Simulation summary

crystal; space group; case; theory; result
Zr4InC2S; P-6m2; -; r²SCAN; formation enthalpy -1.24 eV/atom
orthorhombic Pd3 Zn1; Pmmm; on the lattice of Rh3Zn; PBEsol+DMFT; theoretical bandgap energy 0.00 eV
NaInSTe; Cc; -; GGA-PBEsol; static dielectric constant ε0 9.5
tetragonal Ge1 Sb1 V1; I4mm; on the lattice of VGeAs; HSEsol; electronic density of states near the Fermi level (within about 0.2 eV) 0.125 states/eV per atom